Computed values

HSE06 on r²SCAN+rVV10 geometries run on wurtzite GaN with O on 6.25% of the anion sites and compensating vacancies on 2.08% of the cation sites, stress-free, Ga47N45O3 cell, uniform polarization reversal through the layered hexagonal structure finished: theoretical bandgap energy (at the transition state) = 2.8 eV
hybrid DFT (HSE06) run on polar orthorhombic (space group No. 29) ZrO2 co-substituted with Ga (3.12% of cation sites) and Sc (3.12% of cation sites) plus compensating O-site vacancies (1.56% of O sites), no applied stress, one SQS realization with cell contents Zr30GaScO63 (remark: not checked against measurements) finished: theoretical bandgap energy (counting any defect levels) = 5.1 eV
DFT (LDA) run on Al0.67Sc0.33N (wurtzite), La content 12.5% of cation sites, no applied stress, one SQS realization with cell contents Al26Sc16La6N48 (remark: the same calculation in HSE06 missed its lab check) finished: theoretical bandgap energy (counting any defect levels) = 2.4 eV
HSE06 on r²SCAN+rVV10 geometries run on Pca2₁ Hf0.5Zr0.5O2 with 6.25% Gd on cation sites, compensated by vacancies on 1.56% of O sites, film orientation (001), biaxial strain 0%, one Hf15Zr15Gd2O63 SQS, switching path: uniform, via tetragonal (remark: 4f levels left out) finished: theoretical bandgap energy (at the transition state) = 5.3 eV
DD-PBE0 on r²SCAN+rVV10 geometries run on TiO2 (anatase, 8 f.u.) with La on 2 of the Ti sites and 2 H in interstitial positions, lowest-energy configuration found, relaxed to zero stress, space group P-1 (remark: not checked against measurements; the anatase cell is partly reconstructed) finished: theoretical bandgap energy = 4.4 eV
DFT (PBEsol) run on layered hexagonal Al0.75Sc0.25N doped with 25 cat% Ga, held flat, no applied stress, one SQS realization with cell contents Al24Sc12Ga12N48 (remark: the same calculation in HSE06 missed its lab check) finished: theoretical bandgap energy (counting any defect levels) = 2.0 eV
r²SCAN+rVV10 run on P42/nmc tetragonal HfO2 containing 6.25% tin on the metal sites, lattice-matched to the polar phase's (111) plane under -2% biaxial strain, own minimum-energy orientation, cation disorder from a single Hf30Sn2O64 SQS (remark: not checked against measurements; the tetragonal cell is distorted, and is tetragonal only on average) finished: theoretical bandgap energy (counting any defect levels) = 4.5 eV
HSE06 on r²SCAN+rVV10 geometries run on monoclinic ZrO2, space group P21/c, doped with barium (3.12% of cation sites) and containing 1.56% compensating oxygen vacancies, lattice-matched to the polar phase's (001) plane under -1% biaxial strain, own minimum-energy orientation, cation disorder from a single Zr31BaO63 SQS (remark: not checked against measurements) finished: theoretical bandgap energy (counting any defect levels) = 5.3 eV
HSE06 on r²SCAN+rVV10 geometries run on t-HfO2:Sr (P42/nmc) with 3.12% Sr on the cation sublattice and 1.56% charge-compensating V_O on the O sublattice, lattice-matched to the polar phase's (111) plane under -3% biaxial strain, own minimum-energy orientation, cation disorder from a single Hf31SrO63 SQS (remark: not checked against measurements; the tetragonal cell is distorted, and is tetragonal only on average) finished: theoretical bandgap energy (counting any defect levels) = 5.6 eV
DFT (LDA) run on Pca2₁ Hf0.5Zr0.5O2 with 9.38% Mg on cation sites, compensated by vacancies on 4.69% of O sites, no applied stress, one SQS realization with cell contents Zr15Hf14Mg3O61 (remark: not checked against measurements) finished: theoretical bandgap energy (counting any defect levels) = 3.6 eV
HSE06 on r²SCAN+rVV10 geometries run on Te-doped rutile TiO2 (2 Te replacing Ti in 8 formula units), stress-free monoclinic Cm structure, one SQS configuration (remark: not checked against measurements) finished: theoretical bandgap energy = 2.5 eV
HSE06 on r²SCAN+rVV10 geometries run on Ga,F-codoped polar orthorhombic ZrO2 (Pca2₁) with Ga on 6.25% of cation sites and F on 3.12% of anion sites, zero stress, one Zr30Ga2O62F2 SQS supercell, best unconstrained minimum-energy path found for switching 32 f.u. finished: theoretical bandgap energy (at the transition state) = 5.6 eV
HSE06 on r²SCAN+rVV10 geometries run on HfO2 with the antipolar Pbca structure, +3% biaxial strain relative to the polar phase's (001) plane, lowest-energy orientation for this phase (remark: not checked against measurements) finished: theoretical bandgap energy = 5.8 eV
rev-vdW-DF2 run on a bilayer of α-In2Se3 (fourfold side up) on α-In2Se3 (fourfold side down) in AbBcA BaCcB stacking, at -4% biaxial strain, sites lettered from the bottom, anions in capitals (remark: not checked against measurements; a layer's own planes slip at some shifts, so it may keep its form only by symmetry) finished: theoretical bandgap energy = 0.5 eV
DFT (r2SCAN) run on polar orthorhombic (Pca21) Hf0.5Zr0.5O2 with Sc on 6.25% of the cation sites and compensating vacancies on 1.56% of the O sites, clamped to the polar phase's (001) plane at -1% biaxial strain, in its own lowest orientation, one quasi-random Hf15Zr15Sc2O63 cell (remark: not checked against measurements) finished: theoretical bandgap energy (counting any defect levels) = 4.0 eV
hybrid DFT (HSE06) run on wurtzite GaN with Ca on 12.5% of the cation sites and Zr on 12.5% of the cation sites, stress-free, one quasi-random Ga36Ca6Zr6N48 cell (remark: this method missed its lab check) finished: theoretical bandgap energy (counting any defect levels) = 2.4 eV
r²SCAN+rVV10 run on 6.25 cat.% Al + 3.12 cat.% Si co-doped tetragonal Hf0.5Zr0.5O2 (P42/nmc) with compensating O vacancies on 1.56% of O sites, no applied stress, one SQS realization with cell contents Zr15Hf14Al2SiO63 (remark: not checked against measurements; the tetragonal cell is distorted, and is tetragonal only on average) finished: theoretical bandgap energy (counting any defect levels) = 4.4 eV
HSE06 on r²SCAN+rVV10 geometries run on Y-doped polar orthorhombic (Pca2_1) ZrO2 with Y on 6.25% of cation sites, compensating vacancies on 1.56% and uncompensated vacancies on 3.12% of the O sites, no applied stress, one SQS realization with cell contents Zr30Y2O61 (remark: not checked against measurements) finished: theoretical bandgap energy (counting any defect levels) = 1.8 eV
HSE06 on r²SCAN+rVV10 geometries run on AbA-CbC-stacked bilayer of Janus MoSSe (S-Mo-Se, bottom to top) on WSe2, stacking sequence read from the bottom up, capital letters denote anions, lattice-matched by strain (remark: not checked against measurements) finished: theoretical bandgap energy = 0.9 eV
HSE06 on r²SCAN+rVV10 geometries run on antipolar orthorhombic Pbca ZrO2 with a barium cation fraction of 9.38% and a compensating oxygen-vacancy concentration of 4.69% of O sites, no applied stress, one SQS realization with cell contents Zr29Ba3O61 (remark: not checked against measurements) finished: theoretical bandgap energy (counting any defect levels) = 5.0 eV
HSE06 on r²SCAN+rVV10 geometries run on ZB Ga0.75Sc0.25N containing 4.17% indium (cation basis), no applied stress, one SQS realization with cell contents Ga34Sc12In2N48 (remark: this method missed its lab check) finished: theoretical bandgap energy (counting any defect levels) = 3.5 eV
r²SCAN+rVV10 run on Ce-doped monoclinic Hf0.5Zr0.5O2 (P21/c) with 6.25% of cation sites substituted, no applied stress, one SQS realization with cell contents Hf15Zr15Ce2O64 (remark: not checked against measurements) finished: theoretical bandgap energy (counting any defect levels) = 2.5 eV
HSE06 on r²SCAN+rVV10 geometries run on vdW heterojunction of 1L PtSe2 on 1L SnS2 with antiparallel AbC-AcB stacking order, stacking sequence read from the bottom up, capital letters denote anions, lattice-matched by strain (remark: not checked against measurements) finished: theoretical bandgap energy = 1.1 eV
HSE06 on r²SCAN+rVV10 geometries run on cation-deficient wurtzite Zn0.67Mg0.33O with 4.17% of cation sites vacant to compensate Y on 8.33% of cation sites, fully relaxed, one Zn26Mg16Y4O48 SQS, uniform switching through the layered hexagonal (P6_3/mmc) structure (remark: includes an atom's hop to another site) finished: theoretical bandgap energy (at the transition state) = 3.2 eV
HSE06 on r²SCAN+rVV10 geometries run on wurtzite GaN with Zn on 12.5% of the cation sites and compensating vacancies on 4.17% of the N sites, stress-free, one quasi-random Ga42Zn6N46 cell (remark: this method missed its lab check) finished: theoretical bandgap energy (counting any defect levels) = 1.6 eV
r²SCAN+rVV10 run on planar-constrained hexagonal h-GaN with 4.17% of the cations replaced by Mg and 4.17% by Hf, no applied stress, one SQS realization with cell contents Ga44Mg2Hf2N48 (remark: the same calculation in HSE06 missed its lab check) finished: theoretical bandgap energy (counting any defect levels) = 1.9 eV
HSE06 on r²SCAN+rVV10 geometries run on antipolar orthorhombic (Pbca) Hf0.5Zr0.5O2 with Mn on 6.25% of the cation sites and compensating vacancies on 3.12% of the O sites, stress-free, one quasi-random Hf15Zr15Mn2O62 cell (remark: not checked against measurements) finished: theoretical bandgap energy (counting any defect levels) = 3.8 eV
hybrid DFT (HSE06) run on Al/Ta co-doped tetragonal Hf0.5Zr0.5O2 (P42/nmc) with 3.12% Al and 3.12% Ta on the cation sites, no applied stress, one SQS realization with cell contents Hf15Zr15AlTaO64 (remark: not checked against measurements; the tetragonal cell is distorted, and is tetragonal only on average) finished: theoretical bandgap energy (counting any defect levels) = 5.5 eV
HSE06 on r²SCAN+rVV10 geometries run on antipolar orthorhombic (Pbca) Hf0.5Zr0.5O2 with Ce on 6.25% of the cation sites, clamped to the polar phase's (111) plane at +2% biaxial strain, in its own lowest orientation, one quasi-random Hf15Zr15Ce2O64 cell (remark: not checked against measurements) finished: theoretical bandgap energy (counting any defect levels) = 3.9 eV
HSE06 on r²SCAN+rVV10 geometries run on polar orthorhombic (Pca21) HfO2 with Ti on 9.38% of the cation sites, stress-free, one quasi-random Hf29Ti3O64 cell, uniform polarization reversal through the tetragonal structure (remark: the tetragonal structure is distorted) finished: theoretical bandgap energy (at the transition state) = 4.9 eV
DD-PBE0 on r²SCAN+rVV10 geometries run on rutile TiO2 with 4 interstitial H and 1 Ti vacancy in 8 formula units, space group P1, fully optimized lattice, most stable atomic arrangement found (remark: not checked against measurements) finished: theoretical bandgap energy = 3.7 eV
HSE06 on r²SCAN+rVV10 geometries run on polar orthorhombic ZrO2 with Ti substituting for 25% of the cations, zero stress, one Zr24Ti8O64 SQS supercell, best unconstrained minimum-energy path found for switching 32 f.u. finished: theoretical bandgap energy (at the transition state) = 4.9 eV